Calculated properties

At the HSE06+D3 level, N (nitrogen) (space group Cmcm) (+3% uniaxial strain along [010]) (remark: doubtful: two programs disagree under rev-vdW-DF2) shows a cell volume per atom of 21.6 Å³/atom.